Computed values

With ωB97X-D3(BJ), we obtain for the gas-phase abstraction NbH3Cp2 + NH2 → NbH2Cp2 + NH3 a N-H distance (new bond in the second product) of 1.01 Å, a N-H Mayer bond order (new bond in the second product) of 1.00 and a Hirshfeld charge on the N in the second product of -0.33 e.